DFT results

DFT-r2SCAN run on Ru4Rh3 in P63/m, (0001) surface, 10.7 Å film finished: mean nearest-neighbour (NN) spacing = 2.599 Å, slab thickness between the outermost nuclei = 8.544 Å, separation of the closest pair of atoms = 2.561 Å
DFT-r2SCAN run on (100) CGeSi surface in I4̄m2, 8.3 Å thick film finished: mean nearest-neighbour (NN) spacing = 1.975 Å, slab thickness between the outermost nuclei = 8.124 Å, separation of the closest pair of atoms = 1.823 Å
r²SCAN+D3(BJ) run on HfSeTe in Cm, sheet, 1 layer finished: mean nearest-neighbour (NN) spacing = 2.732 Å, separation of the outermost nuclei along the surface normal = 3.700 Å, unit cell dimension a = 3.874 Å, unit-cell edge length b = 20.07 Å
HSE06+D3 run on MoS₃SeW in Pmc2₁, two-dimensional crystal, 2 monolayers finished: mean nearest-neighbour (NN) spacing = 2.404 Å, separation of the outermost nuclei along the surface normal = 9.646 Å, average interlayer spacing = 6.389 Å
DFT-r2SCAN run on Y3Sc2InN6 in C2/m, (100) surface, 15.0 Å film finished: mean nearest-neighbour (NN) spacing = 2.218 Å, slab thickness between the outermost nuclei = 13.37 Å, separation of the closest pair of atoms = 2.090 Å
DFT-r2SCAN run on Ti2GeN in R-3m, (11-20) surface, 7.5 Å film finished: mean nearest-neighbour (NN) spacing = 2.186 Å, slab thickness between the outermost nuclei = 5.945 Å, separation of the closest pair of atoms = 1.979 Å
DFT-PBEsol run on (110) FeNi₅ surface in Pmmm, 8.0 Å thick film finished: mean nearest-neighbour (NN) spacing = 2.423 Å, slab thickness between the outermost nuclei = 6.058 Å, separation of the closest pair of atoms = 2.413 Å
rVV10 run on Sb2SSeI2 in Pm, sheet, 1 layer finished: mean nearest-neighbour (NN) spacing = 2.848 Å, separation of the outermost nuclei along the surface normal = 4.208 Å, unit cell dimension a = 4.163 Å, unit-cell edge length b = 7.199 Å